Computed values

Crystal  Space group  Case  Functional  Total spin magnetic moment of the cell [μ_B]  Maximum atom-resolved spin moment [μ_B]
K2B2ZrO6  R-3m  Ca_K, 1 in every 8 substituted  r²SCAN+D3(BJ)-ATM  1  0.381